Calculated properties

Al2GaBP4 [Pmm2, No. 25] (P = 4.5 GPa) was studied in PBEsol on HSE06 bands + spin-orbit coupling (remark: doubtful), where its mean mobility of electrons over crystal directions at 300 K equals 439.8 cm² V⁻¹ s⁻¹.

Al2GaN3 [I-4m2, No. 119] ([001] axis strained uniaxially by -4.5%) was studied in PBEsol on HSE06 bands + spin-orbit coupling, where its mean mobility of electrons over crystal directions at 300 K equals 633.1 cm² V⁻¹ s⁻¹, its electron mobility μ_e in the loading direction at T = 300 K equals 517.9 cm² V⁻¹ s⁻¹, its average μ_e perpendicular to the stress direction at T = 300 K equals 690.8 cm² V⁻¹ s⁻¹, its μ_p at 300 K (isotropic average) equals 50.66 cm² V⁻¹ s⁻¹, its hole mobility along the stress direction at 300 K equals 64.19 cm² V⁻¹ s⁻¹ and its mean hole mobility transverse to the applied stress at 300 K equals 43.89 cm² V⁻¹ s⁻¹.